DFT results

crystal & space group & case & method & remark & energy of formation [eV] \\
\hline
lanthanum nickel silver phosphide La2Ni4AgP3 & P-4m2, No. 115 & neutral silver antisite on the nickel site (site 1 of 3), 30-atom cell, from the pure elements & DFT-PBEsol & - & 1.2 \\
tetragonal PdO & P42/mmc, No. 131 & neutral lithium in an interstitial position, 32-atom cell, O-rich & r2SCAN+D3(BJ)-ATM & - & -0.7 \\
Zn3In2Ge3N8 & Cmm2 & neutral Zn vacancy (2-fold site), 32-atom cell, from the pure elements & DFT-PBEsol & doubtful: the cell, or its vacuum, may be too small for this result & 2.6 \\
Sr2NiTeO6 & I4/m, No. 87 & neutral strontium vacancy defect, 30-atom cell, from the pure elements & DFT (r2SCAN) & not the ground state; doubtful: two programs disagree under PBEsol & 9.7 \\
LiLa2AuO2Se2 & P-4m2 & neutral Se-on-Au antisite, 32-atom cell, from the pure elements & hybrid DFT (HSE06) & doubtful: it includes the strain energy of another functional's geometry & 1.8 \\
UIrSi3 & I4mm & neutral Si-on-Ir antisite, 25-atom cell, from the pure elements & optB86b-vdW & doubtful: it includes the strain energy of another functional's geometry & 3.4 \\
Mg-Co-Sn compound Mg6CoSn2 & P-62m, No. 189 & neutral tin antisite on the magnesium site (8-fold site), 27-atom cell, from the pure elements & hybrid DFT (HSE06) & doubtful: it includes the strain energy of another functional's geometry & -1.5 \\
ytterbium cadmium antimonide YbCd2Sb2 & P-3m1, No. 164 & neutral helium in an interstitial position, 30-atom cell, from the pure elements & DFT (r2SCAN) & - & 0.4 \\
Cu2In2SiS6 & Cc, No. 9 & neutral copper vacancy defect (site 2 of 2), 44-atom cell, from the pure elements & DFT (r2SCAN) & - & 0.8 \\
zirconium ruthenium silicide Zr2Ru12Si7 & P-6, No. 174 & neutral native zirconium interstitial, 42-atom cell, from the pure elements & DFT-PBEsol & - & 3.0 \\
Pb4Cd3S5Te2 & P1, No. 1 & neutral lead vacancy defect (site 1 of 4), 28-atom cell, from the pure elements & DFT (r2SCAN) & doubtful: it includes the strain energy of another functional's geometry & 2.0 \\
Cd7HgS2Se6 & P3m1, No. 156 & neutral cadmium vacancy defect (site 2 of 3), 32-atom cell, from the pure elements & r2SCAN+D3(BJ) & doubtful: it includes the strain energy of another functional's geometry & 4.0 \\
Rh-Cu-Zn compound RhCu2Zn5 & C2/m, No. 12 & neutral rhodium antisite on the zinc site (next to 4 Cu, 2 Rh and 6 Zn), 32-atom cell, from the pure elements & PET-OMAD-S (machine-learned potential) & - & -0.1 \\
orthorhombic KNbO3 & - & neutral native oxygen interstitial, 30-atom cell, from the pure elements & MACE-MPA-0 (machine-learned potential) & - & 1.3 \\
Mg-Ag-Ga compound Mg6Ag2Ga & P-3m1, No. 164 & neutral magnesium vacancy defect (next to 4 Ag and 10 Mg), 36-atom cell, from the pure elements & rVV10 & doubtful: it includes the strain energy of another functional's geometry & 0.2 \\
PdCo7Si2Ge2 & Pm, No. 6 & neutral cobalt vacancy defect (site 2 of 7), 24-atom cell, from the pure elements & MACE-MPA-0 (machine-learned potential) & - & 0.9 \\
SnPt2S2Se4 & Cm, No. 8 & neutral selenium vacancy defect (site 2 of 4), 36-atom cell, from the pure elements & rVV10 & - & 1.8 \\
Pb4SSe3 & Imm2, No. 44 & neutral sulfur vacancy defect, 32-atom cell, from the pure elements & DFT (LDA) & doubtful: it includes the strain energy of another functional's geometry & 2.5 \\
zinc bismuth manganese oxide ZnBi2MnO6 & R3, No. 146 & neutral native oxygen interstitial, 30-atom cell, from the pure elements & hybrid DFT (HSE06) & - & 1.3 \\
TaW3Se7Te & P3m1, No. 156 & neutral tungsten vacancy defect (site 3 of 3), 48-atom cell, from the pure elements & OFR2 & doubtful: it includes the strain energy of another functional's geometry & 4.7 \\
Ta-Cr compound Ta4Cr9 & R-3m, No. 166 & neutral carbon in an interstitial position, 52-atom cell, Cr-rich & PET-OMat-S (machine-learned potential) & - & 0.3 \\
tantalum niobium molybdenum phosphide Ta2Nb2MoP5 & P-6m2, No. 187 & neutral native molybdenum interstitial, 30-atom cell, from the pure elements & optB88-vdW & doubtful: it includes the strain energy of another functional's geometry & 6.6 \\
iridium nickel boride Ir3NiB3 & R-3, No. 148 & neutral nickel antisite on the iridium site, 28-atom cell, from the pure elements & DFT (LDA) & doubtful: it includes the strain energy of another functional's geometry & 0.2 \\
Hf-Pd-Ga compound Hf6PdGa2 & P-62m, No. 189 & neutral argon in an interstitial position, 27-atom cell, from the pure elements & BLYP & doubtful: it includes the strain energy of another functional's geometry & 7.4 \\